First-principles data

Q: What does PBEsol give for the Si-terminated fluorite CoSi₂(111) homojunction at an interfacial F coverage of 11.4 atoms nm⁻² (bottom-to-top order, close-packed directions parallel, both leads aligned) (remark: the same calculation in r2SCAN missed its lab check; an idealized interface; a small or negative work is unsure; a lower structure may exist)?
A: The lowest work of separation over all cuts is 0.04 J/m2.

Q: What does RPBE give for the Σ3 (110) twist grain boundary in fcc Ir (remark: not checked against measurements; the cut leaves faces that lie above the crystal's plain ones)?
A: The work of separation is 4.39 J/m2.

Task: estimate the PBEsol result for the Σ27 (552)[1-10] symmetric tilt grain boundary in bcc Fe (remark: not checked against measurements; the cleaved cell has opposed moments).
Answer: work of separation 4.39 J/m2

Q: What does r2SCAN give for the junction of two C54 TiSi₂(001) slabs with an interlayer of 6.8 hydrogen atoms per nm² (bottom → top, 0° between close-packed rows, axes a < b < c) (remark: this method missed its lab check; an idealized interface)?
A: The lowest work of separation over all cuts is 3.30 J/m2.